Calculated properties

Task: estimate the r²SCAN result for C interstitial near the nitrided SiO2/4H-SiC interface on the polar faces (5.6 Å into the amorphous SiO2 from interface 2, the C face, (000-1), of 4H-SiC against nitrided SiO2, bonded to 2 O + 1 Si at charge +2, bonded to 1 O + 2 Si at charge -2) (remark: one site in one model; includes a wider rearrangement of the stack; not converged with the cell's size; the same calculation in HSE06 missed its lab check).
Answer: U_eff (q = +1) -0.39 eV

Q: What does TASK give for interstitial O near the interface of SiO2 on the polar faces of GaN (0.2 Å into the GaN from interface 1, the Ga face, (0001), of GaN against SiO2, bonded to 2 Ga + 1 N at charge +2, bonded to 3 Ga at charge -2) (remark: one site in one model; the same calculation in HSE06 missed its lab check)?
A: The U_eff (q = +1) is 0.39 eV, the U_eff (q = 0) is 1.64 eV and the U_eff (q = -1) is 0.15 eV.

Task: estimate the HSE06 result for gallium vacancy near the heterointerface of pseudomorphic Al0.5Ga0.5N grown on GaN(0001) (6.2 Å into the GaN from interface 1, the Ga face, (0001), of GaN against Al0.5Ga0.5N, at a site bonded to 4 N) (remark: one site in one model; this method missed its lab check).
Answer: U_eff (q = -1) 0.43 eV and U_eff (q = -2) 0.41 eV

Q: What does HISS give for near-interface N_O in an a-HfO2/a-InGa3Zn2O8 stack (2.3 Å into the amorphous InGa3Zn2O8 from interface 1, at a site bonded to 2 Ga + 1 In) (remark: one site in one model; includes a wider rearrangement of the stack; not converged with the cell's size; its depth differs with its charge; the same calculation in HSE06 missed its lab check)?
A: The U_eff (q = +4) is 1.60 eV and the U_eff (q = +3) is -0.04 eV.